DFT results

1. In2 O7 Ti2 (space group Fd-3m, #227), element: O: r2SCAN, initial state alone average oxygen 1s XPS binding energy (initial-state estimate) 526.91 eV, range of initial-state O 1s binding energies across sites 1.67 eV
2. Al1 Ge1 O5 Y1 (space group Pbam, #55), element: O: r2SCAN, initial state alone average oxygen 1s XPS binding energy (initial-state estimate) 526.20 eV, range of initial-state O 1s binding energies across sites 0.86 eV
3. Ga1 O6 Y3 (space group Cmc2_1, #36), element: O: r2SCAN, initial state alone average oxygen 1s XPS binding energy (initial-state estimate) 526.17 eV, range of initial-state O 1s binding energies across sites 0.86 eV
4. B2 H2 In2 O18 P4 Rb2 (space group P-1, #2), element: O: r2SCAN, initial state alone average oxygen 1s XPS binding energy (initial-state estimate) 526.57 eV, range of initial-state O 1s binding energies across sites 1.03 eV